First-principles data

CeIn2 [No. 74]
functional: r²SCAN
density of states at the Fermi level: 0.48 per eV per atom